DFT results

Crystal; Space group; System; Theory; Remark; Electron effective mass [electron masses]
BiSc5Se2Te7; -; sheet; DFT (PBEsol); -; 0.47
ScInSi2O7; C2; +2.25% shear strain between [010] and [001]; DFT (PBE); -; 0.54
tetragonal ordered Hf0.75Ti0.25O2; P-4m2, No. 115; using the Hf3ZrO8 cell parameters; DFT (PBE); -; 1.32
monoclinic Al4PAs2Sb; Cm, No. 8; -; PBE+D3(BJ); doubtful; 0.33
monoclinic MgGeO3; Cm, No. 8; uniaxial [100] strain of +1%, laterally clamped; DFT (r2SCAN); -; 0.30
orthorhombic Mg5Zn2O7; Immm, No. 71; -; rSCAN; -; 0.35
orthorhombic AlB7P8; Fmm2, No. 42; -; r2SCAN+D3(BJ); -; 0.30
tetragonal Ba3HfTi2O9; P4mm, No. 99; -; DFT (PBE); -; 0.68
tetragonal SnZrO3; P4mm, No. 99; -; mBJ; -; 0.37
tetragonal Sr2TiHfO6; I4/m, No. 87; -; DFT (PBEsol); doubtful; 0.77
trigonal HgPbSe2; P3m1, No. 156; -; DFT (PBEsol); -; 0.13
m-HfO2; -; biaxially strained by -2.25% in the (001) plane, cell otherwise fixed; DFT (r2SCAN); -; 1.18
rhombohedral CsAuF2; R-3m, No. 166; -; PBE+D3(BJ); -; 0.52
triclinic Na4SnO4; P-1, No. 2; ε_[001] = -2%, uniaxial; DFT (PBE); -; 0.38
monoclinic ordered Sn0.5Si0.5O2; Pc, No. 7; under biaxial strain of +3% in the (001) plane; DFT (PBEsol); -; 0.60
cubic perovskite PbTiO3; -; -; PW91; doubtful; 0.67
monoclinic SnGeSiN4; Cm, No. 8; -; PBE+D3(BJ); -; 0.27
tetragonal Pb2AlNbO6; P4/mmm, No. 123; under biaxial strain of +0.5% in the (001) plane; DFT (LDA); doubtful; 0.40
monoclinic ordered W0.5Mo0.5O3; Pm, No. 6; -; DFT (LDA); doubtful; 0.67
trigonal Al3PAsSb; P3m1, No. 156; -; DFT (PBE); -; 0.34
monoclinic ordered Ga0.25Al0.75N; Cm, No. 8; under biaxial strain of -1.5% in the (001) plane; DFT (PBEsol); -; 0.28
LaTa3O9; C2/m; -1% uniaxial strain along [010]; DFT (PBEsol); doubtful; 0.46
monoclinic MgSiO3; C2/m, No. 12; -; DFT (PBEsol); -; 0.39
SnGeSe2; -; sheet, +1% biaxial strain in its plane; DFT (PBE); -; 0.20
monoclinic Pb6SSe2Te3; C2/m, No. 12; biaxially strained by +3.6% in the (001) plane, cell otherwise fixed; DFT (LDA); -; 0.12
GaPO4; I-4; -; PBE+D3(BJ); -; 0.56
tetragonal Ga2AlAs3; P-4m2, No. 115; under biaxial strain of +4.5% in the (110) plane; DFT (PBEsol); doubtful: the gap is so narrow that the bands may be inverted; 0.03
SrSnO2; P21/m; +2.25% shear strain between [001] and [010]; DFT (PBEsol); -; 0.94
rhombohedral Al3BAs4; R3m, No. 160; -; SCAN; -; 0.13
rhombohedral Zn2InAl3O8; R-3m, No. 166; -; DFT (PBEsol); -; 0.30
orthorhombic Ca3SO6; Cmcm, No. 63; at 2 gigapascals; DFT (LDA); -; 0.59
cubic AlScO3; Pm-3m, No. 221; -; revPBE; -; 0.65